- CsGaSe₂ [No. 5], neutral Se monovacancy (V_Se) (4-fold site), 32-atom cell: DD-PBE0 theoretical largest E_g near the Fermi energy 3.549 eV, theoretical ε(lowest unoccupied) − ε(highest occupied) 3.549 eV